Relaxed structures from a DFT study of these cases:
- Al on Ga's site with added H near the interface of amorphous Al2O3 on β-Ga2O3(-201)
- Al on Ga's site near the interface of amorphous Al2O3 on β-Ga2O3(-201)

They can include metastable forms and reference structures, such as a clean host or a free molecule. Learned potentials proposed many of the starting structures, and made any amorphous part.

A periodic cell (Al49Ga59HO162, charge +1), relaxed in r2SCAN:
271
Lattice="10.5862 0 0 0.3246 10.5813 0 0 0 25.3893" pbc="T T T"
Al 0.463 9.931 0.026
Ga 5.974 8.676 0.126
Ga 3.681 6.654 0.215
Ga 9.88 2.253 0.346
Ga 7.83 0.14 0.419
Ga 1.691 4.231 0.441
O 3.379 4.853 0.826
O 5.449 6.939 0.79
O 7.605 9.074 1.042
O 0.985 2.67 1.091
O 0.4 5.513 1.076
O 4.766 9.947 1.105
O 9.593 0.465 1.18
O 3.883 1.907 1.24
O 6.207 4.015 1.164
O 8.391 6.131 1.165
O 6.654 1.428 1.268
O 2.614 7.686 1.286
O 10.49 8.487 1.311
O 1.851 10.425 1.315
O 8.817 3.381 1.415
Ga 6.459 5.88 2.022
Ga 4.342 3.757 2.087
Ga 2.081 1.596 2.229
Ga 1.042 7.179 2.24
Ga 8.694 8.019 2.185
Ga 3.217 9.27 2.162
Ga 5.073 0.786 2.415
Ga 7.273 2.893 2.481
Ga 9.386 4.942 2.476
Ga 10.845 10.107 2.626
O 4.943 5.303 3.136
O 2.769 3.204 3.171
O 7.125 7.354 3.163
O 3.32 0.379 3.299
O 5.508 2.519 3.338
O 9.898 6.711 3.262
O 7.671 4.633 3.362
O 2.072 6.03 3.438
O 4.286 8.187 3.427
O 1.492 8.827 3.406
O 0.633 1.07 3.493
O 9.264 9.441 3.461
O 6.453 10.253 3.52
O 8.325 1.765 3.608
O 10.523 3.93 3.58
Ga 3.786 6.492 3.954
Ga 5.989 8.53 4.014
Ga 10.013 2.261 4.142
Ga 1.664 4.354 4.069
Ga 7.797 0.096 4.151
Ga 3.194 0.521 5.149
Ga 9.757 6.885 5.127
Ga 5.38 2.645 5.191
Ga 7.564 4.769 5.205
Ga 1.384 8.954 5.24
O 4.89 0.962 5.734
O 9.265 5.215 5.743
O 7.071 3.088 5.768
O 0.847 7.285 5.757
O 3.063 9.438 5.768
O 1.5 4.492 5.941
O 3.668 6.606 5.874
O 8.607 8.055 5.948
O 5.859 8.707 5.905
O 7.685 0.26 5.996
O 2.067 1.719 5.964
O 9.874 2.393 5.996
O 4.231 3.839 5.952
O 6.414 5.959 5.957
O 10.798 10.165 5.986
Ga 4.857 5.38 6.942
Ga 4.103 8.349 6.938
Ga 0.504 1.142 6.97
Ga 8.11 2.027 7.007
Ga 2.684 3.251 6.97
Ga 10.297 4.147 6.981
Ga 1.907 6.234 6.953
Ga 7.057 7.489 6.955
Ga 9.229 9.592 6.973
Ga 6.254 10.48 6.971
O 9.318 0.779 8
O 6.554 1.438 8.019
O 0.925 2.906 7.991
O 8.744 3.567 8.024
O 3.114 5.026 7.996
O 0.364 5.657 8.023
O 5.279 7.121 7.985
O 2.533 7.778 7.976
O 7.456 9.229 7.989
O 4.721 9.88 8.002
O 1.539 0.085 8.218
O 3.722 2.197 8.223
O 5.887 4.33 8.237
O 8.083 6.43 8.229
O 10.254 8.53 8.22
Ga 1.369 8.979 8.725
Ga 3.242 0.508 8.754
Ga 5.41 2.644 8.784
Ga 7.585 4.758 8.793
Ga 9.783 6.848 8.784
Ga 9.188 0.922 9.846
Ga 0.792 3.052 9.84
Ga 5.188 7.241 9.84
Ga 7.342 9.37 9.841
Ga 2.996 5.143 9.853
O 0.296 1.373 10.408
O 2.492 3.468 10.413
O 6.867 7.693 10.435
O 9.027 9.822 10.417
O 4.666 5.598 10.481
O 3.116 0.619 10.627
O 8.033 2.119 10.632
O 10.238 4.245 10.649
O 1.24 9.112 10.599
O 6.18 10.568 10.621
O 5.289 2.775 10.661
O 7.485 4.895 10.669
O 1.876 6.326 10.728
O 9.692 6.995 10.662
O 4.022 8.387 10.692
Ga 1.343 0.3 11.607
Ga 6.485 1.526 11.645
Ga 8.674 3.656 11.649
Ga 2.399 7.928 11.599
Ga 10.069 8.752 11.645
Ga 4.645 9.982 11.632
Ga 3.534 2.408 11.656
Ga 5.711 4.505 11.693
Ga 0.275 5.756 11.705
Ga 7.918 6.629 11.683
O 1.989 1.805 12.643
O 10.71 10.288 12.622
O 4.726 1.178 12.714
O 6.923 3.303 12.738
O 4.101 4 12.665
O 6.338 6.051 12.687
O 8.538 8.171 12.671
O 2.867 9.581 12.666
O 7.524 0.454 12.838
O 9.713 2.588 12.834
O 9.136 5.423 12.771
O 0.713 7.55 12.781
O 5.69 8.909 12.85
O 1.357 4.683 12.879
O 3.417 6.813 13.219
Ga 9.224 0.906 13.351
Ga 0.819 3.002 13.391
Ga 7.387 9.362 13.421
Al 2.96 5.029 13.48
Ga 5.277 7.26 13.494
H 3.006 7.253 14.034
Al 2.787 9.78 14.429
Al 4.67 1.219 14.522
Al 6.883 3.392 14.541
Al 9.127 5.501 14.597
Al 0.521 7.655 14.594
O 4.445 10.16 14.928
O 6.294 1.769 14.996
O 1.284 0.253 15.144
O 8.543 3.881 15.07
O 10.767 5.983 15.099
O 2.204 8.204 15.1
O 9.083 0.988 15.185
O 0.737 2.925 15.219
O 5.664 4.55 15.214
O 2.869 5.021 15.209
O 3.521 2.314 15.35
O 7.999 6.686 15.309
O 5.322 7.373 15.33
O 7.261 9.494 15.259
O 9.983 8.769 15.398
Al 1.849 1.724 16.019
Al 6.438 6.08 15.963
Al 7.302 0.69 16.122
Al 4.064 3.898 16.105
Al 9.635 2.742 16.215
Al 5.566 9.068 16.175
Al 10.482 10.369 16.188
Al 1.358 5.146 16.434
Al 8.456 8.3 16.444
Al 2.349 8.31 16.979
O 5.638 0.137 17.052
O 0.108 1.383 17.124
O 7.97 2.266 17.055
O 10.483 4.179 17.182
O 3.95 9.055 17.244
O 8.723 10.204 17.234
O 1.504 6.784 17.309
O 6.744 8.074 17.338
O 2.664 4.187 17.414
O 6.941 5.241 17.414
O 1.05 9.466 17.427
O 2.604 1.041 17.545
O 5.097 3.507 17.66
O 9.313 7.185 17.698
Al 4.093 0.15 17.924
Al 6.978 3.396 18.103
Al 1.077 0.432 18.292
Al 8.229 5.928 18.382
Al 3.816 4.109 18.725
Al 0.333 7.405 18.693
Al 7.796 0.525 18.836
Al 10.229 4.087 18.92
O 8.476 4.234 18.989
Al 6.627 8.255 19.123
O 6.627 1.899 19.166
O 10.71 5.733 19.55
O 2.104 7.892 19.594
O 4.37 0.435 19.668
O 4.179 5.556 19.654
O 7.49 6.795 19.727
O 4.92 8.334 19.705
O 7.548 9.618 19.706
O 0.48 2.853 19.849
O 9.156 0.677 19.886
O 10.303 8.573 19.916
O 1.175 0.153 19.955
O 3.489 2.927 19.994
Al 3.608 7.167 20.114
Al 5.218 2.057 20.284
Al 1.947 3.054 20.825
Al 4.415 9.704 20.8
Al 10.536 1.26 20.91
Al 1.232 9.088 20.852
Al 9.061 9.59 20.875
O 5.817 3.71 20.963
Al 5.033 5.289 21.339
Al 0.331 5.808 21.305
Al 7.991 6.485 21.406
O 1.668 4.646 21.669
O 9.247 5.227 21.836
O 4.089 6.851 21.797
O 2.915 9.407 21.765
O 8.649 8.023 21.93
O 10.603 10.225 21.921
O 5.398 1.464 21.978
O 1.577 1.807 21.956
O 0.913 7.316 21.992
O 6.409 6.229 22.079
O 5.548 9.305 22.084
O 9.502 2.2 22.236
O 8.146 10.543 22.315
Al 6.163 0.058 22.75
Al 5.611 3.125 22.765
O 4.291 4.395 22.762
Al 5.485 7.631 22.831
Al 8.896 3.724 22.9
Al 9.261 0.638 23.218
Al 2.651 4.746 23.173
O 7.196 3.695 23.491
Al 3.104 9.397 23.559
Al 1.74 1.707 23.682
Al 0.981 7.36 23.73
Al 8.628 8.279 23.682
O 6.919 7.952 23.997
O 3.058 0.518 24.102
O 2.064 3.394 24.154
O 2.193 6.12 24.215
O 9.869 7.029 24.238
O 4.268 8.144 24.19
O 1.525 8.942 24.261
O 0.239 1.017 24.361
O 5.274 2.41 24.412
O 9.757 4.135 24.414
O 9.412 9.719 24.405
O 6.203 10.489 24.506
O 8.26 1.665 24.68
Al 4.491 0.964 25.146
Al 6.823 2.876 25.149
Al 9.585 5.649 25.299

A periodic cell (Al49Ga59HO162, charge +1), relaxed in r2SCAN:
271
Lattice="10.5862 0 0 0.3246 10.5813 0 0 0 25.3893" pbc="T T T"
Al 0.448 9.936 0.031
Ga 5.96 8.68 0.126
Ga 3.669 6.655 0.219
Ga 7.818 0.143 0.422
Ga 9.869 2.252 0.353
Ga 1.681 4.23 0.457
O 3.372 4.853 0.82
O 5.438 6.941 0.784
O 7.597 9.072 1.032
O 0.976 2.665 1.093
O 0.39 5.513 1.075
O 4.755 9.949 1.102
O 9.581 0.466 1.18
O 3.875 1.908 1.241
O 6.201 4.016 1.157
O 8.38 6.135 1.167
O 6.642 1.431 1.261
O 2.602 7.691 1.283
O 10.481 8.489 1.309
O 1.841 10.427 1.316
O 8.814 3.385 1.417
Ga 6.454 5.883 2.018
Ga 4.338 3.758 2.087
Ga 2.074 1.596 2.235
Ga 1.035 7.183 2.246
Ga 8.686 8.022 2.185
Ga 3.208 9.271 2.166
Ga 5.067 0.788 2.417
Ga 7.269 2.895 2.479
Ga 9.382 4.943 2.48
Ga 10.84 10.108 2.632
O 4.939 5.305 3.127
O 2.763 3.206 3.165
O 7.119 7.356 3.156
O 3.317 0.379 3.3
O 5.506 2.521 3.335
O 9.896 6.711 3.262
O 7.667 4.633 3.361
O 2.072 6.028 3.431
O 4.285 8.185 3.42
O 1.489 8.827 3.408
O 0.627 1.07 3.494
O 9.257 9.441 3.457
O 6.454 10.253 3.512
O 8.323 1.763 3.602
O 10.521 3.927 3.578
Ga 3.785 6.491 3.953
Ga 5.987 8.531 4.013
Ga 10.009 2.26 4.149
Ga 1.661 4.354 4.071
Ga 7.794 0.097 4.155
Ga 9.766 6.876 5.131
Ga 3.206 0.513 5.155
Ga 5.392 2.64 5.191
Ga 7.573 4.762 5.207
Ga 1.393 8.948 5.246
O 4.905 0.955 5.726
O 9.275 5.204 5.739
O 0.859 7.275 5.75
O 7.085 3.078 5.762
O 3.076 9.428 5.761
O 4.239 3.834 5.943
O 1.505 4.482 5.939
O 6.425 5.957 5.948
O 3.677 6.6 5.866
O 5.873 8.705 5.901
O 7.699 0.253 5.999
O 2.076 1.707 5.969
O 9.883 2.384 6.001
O 8.622 8.049 5.952
O 10.807 10.159 5.986
Ga 4.869 5.376 6.934
Ga 4.114 8.344 6.939
Ga 0.518 1.127 6.981
Ga 8.123 2.02 7.012
Ga 2.695 3.244 6.968
Ga 10.306 4.137 6.987
Ga 1.915 6.228 6.952
Ga 7.069 7.484 6.954
Ga 9.248 9.581 6.982
Ga 6.27 10.475 6.972
O 9.335 0.769 8.006
O 6.568 1.432 8.014
O 0.937 2.894 7.997
O 8.755 3.561 8.027
O 3.125 5.017 7.98
O 0.372 5.649 8.019
O 5.295 7.119 7.974
O 2.546 7.767 7.971
O 7.476 9.222 7.991
O 4.734 9.881 7.989
O 1.553 0.062 8.228
O 3.735 2.189 8.218
O 5.906 4.321 8.217
O 8.098 6.424 8.225
O 10.282 8.521 8.229
Ga 3.255 0.499 8.755
Ga 5.423 2.639 8.775
Ga 7.595 4.755 8.792
Ga 9.797 6.842 8.79
Ga 1.397 8.955 8.768
Ga 0.818 3.034 9.849
Ga 3.009 5.147 9.834
Ga 5.197 7.249 9.832
Ga 7.373 9.356 9.847
Ga 9.226 0.898 9.855
O 0.329 1.354 10.422
O 2.515 3.471 10.412
O 4.696 5.585 10.436
O 6.881 7.683 10.434
O 9.059 9.803 10.428
O 3.139 0.63 10.627
O 8.078 2.101 10.644
O 5.327 2.765 10.647
O 4.035 8.433 10.624
O 1.275 9.079 10.638
O 6.214 10.563 10.614
O 10.266 4.228 10.665
O 7.509 4.882 10.67
O 1.868 6.316 10.695
O 9.696 6.98 10.667
Ga 1.373 0.278 11.633
Ga 6.514 1.516 11.632
Ga 3.56 2.395 11.638
Ga 4.666 9.98 11.614
Ga 8.705 3.643 11.652
Ga 5.743 4.511 11.677
Ga 0.29 5.759 11.7
Ga 7.924 6.626 11.695
Ga 2.481 7.88 11.652
Ga 10.106 8.729 11.664
O 2.013 1.813 12.649
O 4.14 3.971 12.636
O 10.729 10.277 12.641
O 4.751 1.17 12.701
O 6.959 3.287 12.732
O 6.361 6.049 12.702
O 8.552 8.164 12.674
O 2.889 9.595 12.677
O 9.159 5.41 12.78
O 0.704 7.522 12.805
O 5.697 8.919 12.847
O 7.54 0.451 12.852
O 9.748 2.591 12.864
O 1.384 4.702 12.907
O 3.489 6.806 12.928
Ga 9.245 0.902 13.348
Al 3.027 5.15 13.256
Ga 0.86 3.014 13.406
Ga 5.197 7.264 13.423
Ga 7.393 9.35 13.412
Al 2.788 9.73 14.446
Al 4.67 1.206 14.493
Al 6.923 3.357 14.523
Al 9.139 5.489 14.59
Al 0.565 7.641 14.611
O 4.444 10.159 14.946
O 6.291 1.754 15
O 1.297 0.267 15.135
O 8.566 3.868 15.085
O 3.15 5.217 15.072
O 0.197 5.955 15.149
O 9.087 0.996 15.191
O 5.722 4.509 15.211
O 2.176 8.22 15.191
O 3.53 2.348 15.309
O 0.782 3.003 15.256
H 3.504 6.105 15.272
O 8.019 6.678 15.31
O 5.28 7.325 15.306
O 7.252 9.475 15.257
O 9.99 8.751 15.409
Al 6.454 6.071 15.923
Al 1.859 1.734 15.999
Al 7.287 0.668 16.121
Al 4.163 3.864 16.07
Al 9.616 2.72 16.23
Al 5.544 9.052 16.163
Al 10.484 10.365 16.183
Al 8.451 8.302 16.435
Al 1.171 5.163 16.56
Al 2.306 8.337 17.02
O 5.633 0.124 17.062
O 0.101 1.4 17.116
O 7.952 2.257 17.076
O 8.712 10.2 17.231
O 10.405 4.163 17.259
O 2.67 4.269 17.263
O 6.723 8.066 17.328
O 3.929 9.057 17.258
O 6.912 5.242 17.401
O 1.458 6.789 17.358
O 2.602 1.069 17.535
O 1.022 9.498 17.454
O 5.063 3.513 17.655
O 9.286 7.182 17.714
Al 4.08 0.149 17.919
Al 6.949 3.399 18.109
Al 1.066 0.467 18.293
Al 8.17 5.947 18.388
Al 3.753 4.143 18.673
Al 0.285 7.422 18.727
Al 7.769 0.541 18.826
Al 10.137 4.092 18.998
O 8.396 4.257 19.035
Al 6.594 8.277 19.113
O 6.586 1.909 19.162
O 4.12 5.576 19.623
O 10.669 5.741 19.575
O 2.07 7.921 19.592
O 4.331 0.454 19.665
O 7.445 6.818 19.732
O 4.889 8.356 19.7
O 7.518 9.636 19.7
O 9.123 0.698 19.887
O 0.435 2.866 19.874
O 3.421 2.96 19.94
O 10.268 8.595 19.931
O 1.148 0.181 19.957
Al 3.574 7.191 20.105
Al 5.172 2.073 20.271
Al 1.913 3.074 20.834
Al 4.388 9.723 20.802
Al 10.505 1.273 20.916
O 5.761 3.72 20.945
Al 1.203 9.116 20.86
Al 9.023 9.612 20.881
Al 4.988 5.3 21.327
Al 0.297 5.825 21.331
Al 7.953 6.499 21.41
O 1.633 4.66 21.682
O 9.211 5.239 21.84
O 4.059 6.862 21.78
O 2.889 9.423 21.766
O 8.618 8.035 21.932
O 10.577 10.243 21.922
O 5.36 1.475 21.966
O 1.563 1.821 21.962
O 0.888 7.335 21.999
O 6.371 6.23 22.075
O 5.525 9.315 22.079
O 9.479 2.212 22.238
O 8.12 10.564 22.311
Al 6.135 0.073 22.746
Al 5.576 3.133 22.76
O 4.256 4.403 22.753
Al 5.459 7.64 22.828
Al 8.867 3.732 22.905
Al 9.236 0.651 23.225
Al 2.621 4.754 23.184
O 7.165 3.695 23.479
Al 3.085 9.406 23.562
Al 1.723 1.715 23.689
Al 0.963 7.372 23.738
Al 8.606 8.283 23.687
O 6.896 7.955 23.991
O 3.039 0.525 24.104
O 2.041 3.401 24.162
O 2.175 6.133 24.216
O 9.851 7.035 24.239
O 4.246 8.148 24.182
O 1.506 8.954 24.262
O 0.219 1.025 24.362
O 5.249 2.413 24.405
O 9.732 4.145 24.41
O 9.392 9.726 24.401
O 6.183 10.494 24.5
O 8.245 1.671 24.678
Al 4.474 0.964 25.149
Al 6.799 2.875 25.143
Al 9.572 5.653 25.302

A periodic cell (Al49Ga59HO162, charge +1), relaxed in r2SCAN:
271
Lattice="10.5862 0 0 0.3246 10.5813 0 0 0 25.3893" pbc="T T T"
Al 0.459 9.928 0.026
Ga 5.971 8.674 0.124
Ga 3.679 6.653 0.213
Ga 9.88 2.25 0.345
Ga 7.83 0.136 0.419
Ga 1.69 4.231 0.439
O 3.378 4.851 0.825
O 5.448 6.937 0.79
O 7.602 9.072 1.043
O 0.985 2.668 1.09
O 0.396 5.51 1.075
O 4.764 9.945 1.106
O 9.592 0.463 1.18
O 3.883 1.905 1.24
O 6.208 4.011 1.159
O 8.388 6.129 1.165
O 6.653 1.424 1.269
O 2.613 7.684 1.287
O 10.489 8.486 1.312
O 1.85 10.424 1.315
O 8.821 3.378 1.417
Ga 6.462 5.878 2.017
Ga 4.344 3.756 2.083
Ga 2.082 1.596 2.228
Ga 1.041 7.179 2.241
Ga 8.694 8.018 2.184
Ga 3.216 9.27 2.162
Ga 5.076 0.784 2.414
Ga 7.276 2.89 2.478
Ga 9.39 4.939 2.474
Ga 10.847 10.107 2.627
O 4.946 5.301 3.133
O 2.772 3.201 3.172
O 7.127 7.351 3.163
O 3.324 0.38 3.299
O 5.511 2.518 3.337
O 9.899 6.71 3.261
O 7.673 4.63 3.359
O 2.074 6.029 3.435
O 4.288 8.187 3.425
O 1.494 8.827 3.408
O 0.637 1.069 3.495
O 9.265 9.44 3.462
O 6.456 10.254 3.523
O 8.328 1.765 3.612
O 10.525 3.928 3.581
Ga 3.789 6.491 3.947
Ga 5.992 8.529 4.01
Ga 10.017 2.259 4.147
Ga 1.666 4.352 4.066
Ga 7.8 0.096 4.155
Ga 3.202 0.52 5.148
Ga 9.76 6.885 5.126
Ga 5.389 2.645 5.189
Ga 7.571 4.767 5.201
Ga 1.387 8.957 5.243
O 4.896 0.964 5.738
O 9.27 5.214 5.741
O 7.078 3.088 5.771
O 0.852 7.285 5.75
O 3.069 9.438 5.764
O 1.505 4.487 5.939
O 3.674 6.602 5.866
O 5.868 8.706 5.901
O 7.693 0.264 6.002
O 2.078 1.711 5.979
O 9.887 2.392 6.002
O 4.24 3.835 5.957
O 6.423 5.956 5.956
O 8.617 8.059 5.953
O 10.801 10.168 5.988
Ga 4.864 5.382 6.936
Ga 1.91 6.235 6.946
Ga 4.109 8.346 6.93
Ga 0.513 1.135 6.982
Ga 8.118 2.026 7.009
Ga 2.692 3.251 6.972
Ga 10.308 4.144 6.979
Ga 7.063 7.492 6.951
Ga 9.241 9.591 6.984
Ga 6.266 10.482 6.97
O 9.325 0.784 8.008
O 6.558 1.444 8.028
O 0.942 2.907 8.006
O 8.756 3.565 8.022
O 3.117 5.023 7.988
O 0.366 5.658 8.013
O 5.285 7.119 7.976
O 2.542 7.774 7.966
O 7.465 9.235 7.993
O 4.733 9.879 7.991
O 1.544 0.07 8.228
O 3.723 2.203 8.244
O 5.894 4.332 8.241
O 8.092 6.437 8.22
O 10.274 8.533 8.229
Ga 3.25 0.498 8.735
Ga 5.414 2.65 8.791
Ga 7.599 4.764 8.767
Ga 9.791 6.853 8.781
Ga 1.392 8.96 8.762
Ga 2.976 5.174 9.836
Ga 5.18 7.261 9.829
Ga 7.347 9.387 9.848
Ga 9.197 0.93 9.857
Ga 0.816 3.049 9.855
O 0.31 1.371 10.417
O 6.862 7.705 10.425
O 9.034 9.831 10.423
O 2.513 3.499 10.459
O 4.661 5.6 10.459
O 5.859 0.017 10.623
O 3.132 0.628 10.612
O 8.035 2.132 10.643
O 10.247 4.246 10.637
O 7.502 4.9 10.65
O 4.008 8.43 10.621
O 1.258 9.101 10.629
O 5.27 2.821 10.687
O 1.828 6.354 10.653
O 9.67 7.001 10.655
Ga 1.342 0.276 11.626
Ga 3.524 2.328 11.593
Ga 8.701 3.665 11.649
Ga 5.792 4.568 11.602
Ga 4.646 9.963 11.612
Ga 6.491 1.54 11.668
Ga 0.265 5.781 11.676
Ga 7.91 6.661 11.699
Ga 2.449 7.885 11.655
Ga 10.085 8.749 11.651
O 1.995 1.823 12.622
O 10.711 10.287 12.633
O 4.726 1.23 12.727
O 6.897 3.317 12.742
O 6.327 6.078 12.675
O 8.539 8.186 12.668
O 2.881 9.615 12.659
O 7.526 0.456 12.843
O 9.728 2.593 12.837
O 4.103 4.085 12.803
O 9.127 5.418 12.756
O 0.688 7.541 12.78
O 5.684 8.918 12.829
O 1.349 4.712 12.854
O 3.436 6.826 12.959
Ga 9.231 0.908 13.354
Ga 0.842 3.024 13.387
Ga 5.151 7.273 13.442
Ga 7.373 9.357 13.422
Al 2.856 5.277 13.511
H 4.633 3.874 13.595
Al 2.783 9.732 14.433
Al 4.672 1.184 14.541
Al 6.935 3.347 14.554
Al 9.143 5.505 14.582
Al 0.545 7.663 14.6
O 4.445 10.132 14.925
O 6.304 1.74 14.984
O 1.293 0.259 15.125
O 8.57 3.88 15.057
O 0.193 5.982 15.096
O 9.087 0.987 15.185
O 0.752 2.937 15.213
O 5.644 4.486 15.152
O 2.873 5.046 15.223
O 2.154 8.238 15.156
O 3.532 2.316 15.338
O 8.004 6.677 15.287
O 5.323 7.357 15.29
O 7.258 9.485 15.258
O 9.971 8.766 15.397
Al 6.429 6.061 15.887
Al 1.848 1.716 16.005
Al 7.3 0.674 16.125
Al 4.034 3.893 16.126
Al 9.646 2.742 16.214
Al 5.551 9.043 16.165
Al 10.492 10.362 16.178
Al 1.347 5.159 16.448
Al 8.448 8.297 16.43
O 5.625 0.133 17.039
O 7.957 2.283 17.024
Al 2.328 8.314 16.973
O 0.11 1.388 17.114
O 10.475 4.18 17.184
O 3.942 9.045 17.249
O 8.711 10.211 17.241
O 1.489 6.782 17.334
O 6.736 8.077 17.333
O 2.649 4.179 17.417
O 6.923 5.234 17.351
O 1.035 9.476 17.439
O 2.604 1.04 17.536
O 5.083 3.518 17.657
O 9.297 7.183 17.691
Al 4.086 0.136 17.919
Al 6.967 3.392 18.083
Al 1.073 0.439 18.289
Al 8.189 5.934 18.345
Al 3.801 4.11 18.732
Al 0.314 7.403 18.696
Al 7.781 0.511 18.84
Al 10.204 4.096 18.921
O 8.447 4.246 18.967
O 6.616 1.896 19.149
Al 6.61 8.253 19.115
O 10.694 5.734 19.555
O 2.091 7.896 19.608
O 4.363 0.432 19.663
O 4.163 5.556 19.657
O 7.465 6.784 19.711
O 4.908 8.331 19.708
O 7.532 9.611 19.711
O 9.137 0.675 19.893
O 0.456 2.86 19.851
O 10.289 8.574 19.917
O 1.162 0.163 19.954
O 3.474 2.924 19.993
Al 3.593 7.168 20.119
Al 5.209 2.052 20.277
Al 1.929 3.054 20.822
Al 1.222 9.091 20.849
Al 4.405 9.703 20.799
Al 10.521 1.261 20.909
Al 9.05 9.585 20.877
O 5.805 3.706 20.956
Al 5.022 5.286 21.338
Al 0.319 5.807 21.307
Al 7.978 6.478 21.389
O 1.658 4.646 21.668
O 9.234 5.221 21.831
O 4.079 6.848 21.801
O 2.906 9.411 21.765
O 8.637 8.014 21.922
O 10.594 10.223 21.921
O 5.395 1.459 21.972
O 1.563 1.809 21.955
O 0.901 7.313 21.996
O 6.4 6.226 22.073
O 5.537 9.302 22.086
O 9.489 2.195 22.237
O 8.138 10.533 22.32
Al 6.154 0.053 22.75
Al 5.602 3.12 22.76
O 4.284 4.391 22.76
Al 5.478 7.628 22.829
Al 8.886 3.722 22.898
Al 9.254 0.634 23.219
Al 2.644 4.745 23.17
O 7.187 3.69 23.487
Al 3.098 9.395 23.558
Al 1.734 1.706 23.68
Al 0.975 7.358 23.732
Al 8.621 8.276 23.674
O 6.913 7.949 23.994
O 3.051 0.516 24.102
O 2.058 3.393 24.152
O 2.186 6.117 24.216
O 9.862 7.027 24.238
O 4.261 8.141 24.191
O 1.521 8.939 24.263
O 0.233 1.015 24.361
O 5.267 2.405 24.408
O 9.749 4.132 24.411
O 9.407 9.714 24.406
O 6.196 10.485 24.506
O 8.256 1.662 24.68
Al 4.484 0.96 25.145
Al 6.816 2.87 25.144
Al 9.58 5.646 25.297
